Simulation summary

Hf2ZrNbO8 in I-42m by DFT-PBE (remark: doubtful: it includes the strain energy of another functional's geometry) => formation energy -3.11 eV/atom
Tb3Mn6GeSi2 in P63/mmc by DFT-PBE => formation energy -0.29 eV/atom
Na₂LiSbO₄ in P6̄m2 by SevenNet-0 (machine-learned potential) => formation energy -1.36 eV/atom
CsInBrF₂ in Imm2 by PBEsol+D3(BJ) (remark: doubtful: it includes the strain energy of another functional's geometry) => formation energy -2.24 eV/atom
Ba2FeMoO6 in P4/mmm by PW91 (remark: doubtful: it includes the strain energy of another functional's geometry) => formation energy -2.40 eV/atom
Mg₂PdIn in F4̄3m by MACE-MPA-0 (machine-learned potential) => formation energy -0.36 eV/atom
B₄NPAs₂ in R3m by DFT (LDA) (remark: doubtful: it includes the strain energy of another functional's geometry) => formation energy -0.15 eV/atom
TiTaCN in P4/mmm by DFT (r2SCAN) => formation energy -1.30 eV/atom
Sc₂Ge₂Te₅ in P3m1, P3m1 ordered phase, 36% dissimilar pairs by rev-vdW-DF2 => formation energy -0.70 eV/atom
Zr2NbN3 in P-3m1 by DFT-PBE => formation energy -1.51 eV/atom
Pb2AlTaO6 in P4/mmm by DFT (LDA) => formation energy -2.58 eV/atom
ZrTiMoC in P6̄m2 by PET-OMat-S (machine-learned potential) => formation energy -0.25 eV/atom
Pb₄C₃Ge in P3m1 by DFT (LDA) (remark: doubtful: it includes the strain energy of another functional's geometry) => formation energy 1.32 eV/atom
Ga₄Al₂SbAs₅ in P3m1 by DFT-PBEsol => formation energy -0.29 eV/atom
TiTa3O8 in P2/m by MACE-MPA-0 (machine-learned potential) => formation energy -2.89 eV/atom
BAlAsSb in R3m by MS2 (remark: doubtful: it includes the strain energy of another functional's geometry) => formation energy -0.05 eV/atom